Formula  Case  Method  Remark  Result
OH-terminated amorphous Al₂O₃ (7.2 OH nm⁻²)  surface O atom (bonded to H and Al, and to Hf of the adsorbate; level with the adsorbate-free surface's top heavy atom) beside intact adsorbed Hf(OtBu)4, at a coverage of 0.45/nm²  HSE06 ΔSCF on r²SCAN+rVV10 geometries  its lab check passed, but had no case like this; one small patch, and a learned potential made the glass; the surface is metastable, as it has a lower form; partly dissociated, with a bond stretched by over 18%; a bond of the surface opens  core-level O 1s binding energy (from the vacuum level of the adsorbate-free surface, calibrated to one measured line) 537.13 eV; core-level O 1s binding-energy shift (relative to the substrate's own line) 1.14 eV
HfO₂(1̄11) (monoclinic, fluorinated, F coverage 18.3 nm⁻²)  O atom (bonded to O and 3 Hf of the surface) of adsorbed atomic O, at a coverage of 0.76/nm²  PBEsol ΔSCF on r²SCAN+rVV10 geometries  its lab check passed, but had no case like this; the surface is metastable, as it has a lower form; a bond of the surface opens; less sure, as electrons probably drifted into a level that the hole pulls down  core-level O 1s binding energy (from the vacuum level of the adsorbate-free surface, calibrated to one measured line) 540.26 eV; core-level O 1s binding-energy shift (relative to the substrate's own line) 2.43 eV
(101) surface of α-cristobalite SiO₂ with a single-silanol density of 4.9 nm⁻²  surface O atom (bonded to Si, and to Ta of the adsorbate; 0.3 Å below the adsorbate-free surface's top heavy atom) beside the adsorbed product of the step O-TaCl4* + NH3 → O-TaCl3(NH2)* + HCl (earlier: TaCl5 binds at O-H and loses Cl as HCl), at a coverage of 0.61/nm²  HSE06 ΔSCF on r²SCAN+rVV10 geometries  its lab check passed, but had no case like this; the product may have lower forms  core-level O 1s binding energy (from the vacuum level of the adsorbate-free surface, calibrated to one measured line) 537.47 eV; core-level O 1s binding-energy shift (relative to the substrate's own line) -0.48 eV
ZnO(101̄0) (wurtzite, clean surface)  surface O atom (bonded to 3 Zn, and to Sn of the adsorbate; 0.1 Å below the adsorbate-free surface's top heavy atom) beside the adsorbed product of the step Sn(NMe2)4 → Sn(NMe2)3* + NMe2*, at a coverage of 0.75/nm²  HSE06 ΔSCF on r²SCAN+rVV10 geometries  its lab check passed, but had no case like this; the product may have lower forms  core-level O 1s binding energy (from the vacuum level of the adsorbate-free surface, calibrated to one measured line) 535.49 eV; core-level O 1s binding-energy shift (relative to the substrate's own line) 0.12 eV
bare anatase TiO2(101)  O atom (bonded to H and C, and to Ti of the surface) of intact adsorbed EtOH, coverage 0.86 per nm²  PBEsol ΔSCF on r²SCAN+rVV10 geometries  -  core-level O 1s binding energy (from the vacuum level of the adsorbate-free surface, calibrated to one measured line) 538.82 eV; core-level O 1s binding-energy shift (relative to the substrate's own line) 3.15 eV
hydroxylated monoclinic ZrO2(001), with 7.5 bridging OH per nm²  surface O atom (bonded to 2 Zr, and to Al of the adsorbate; 0.6 Å below the adsorbate-free surface's top heavy atom) beside the adsorbed product of the step O-H* + AlMe2Cl → O-AlMeCl* + CH4, coverage 0.93 per nm²  PBEsol ΔSCF on r²SCAN+rVV10 geometries  its lab check passed, but had no case like this; the product may have lower forms  core-level O 1s binding energy (from the vacuum level of the adsorbate-free surface, calibrated to one measured line) 535.12 eV; core-level O 1s binding-energy shift (relative to the substrate's own line) -0.01 eV
bare β-Ga2O3(010)  surface O atom (bonded to Mo of the adsorbate; 0.1 Å above the adsorbate-free surface's top heavy atom) beside intact adsorbed MoF6, coverage 0.73 per nm²  HSE06 ΔSCF on r²SCAN+rVV10 geometries  its lab check passed, but had no case like this; the surface is metastable, as it has a lower form; partly dissociated, with a bond stretched by over 18%; at best metastable, as a reacted form is lower; a bond of the surface opens; less sure, as electrons probably drifted into a level that the hole pulls down  core-level O 1s binding energy (from the vacuum level of the adsorbate-free surface, calibrated to one measured line) 537.22 eV; core-level O 1s binding-energy shift (relative to the substrate's own line) 0.93 eV
bare Co(0001)  O atom (bonded to H and S) of intact adsorbed MeSO3H, coverage 1.19 per nm²  RPBE ΔSCF on r²SCAN+rVV10 geometries  its lab check passed, but had no case like this; at best metastable, as a reacted form is lower  core-level O 1s binding energy (from the Fermi level, calibrated to one measured line) 533.09 eV
adsorbate-free Cu (100) facet  O atom (bonded to C, and to Cu of the surface; accepting an H bond from O) of intact adsorbed acetylacetone (enol), at a coverage of 0.99/nm²  r²SCAN ΔSCF on r²SCAN+rVV10 geometries  its lab check passed, but had no case like this  core-level O 1s binding energy (from the Fermi level, calibrated to one measured line) 530.76 eV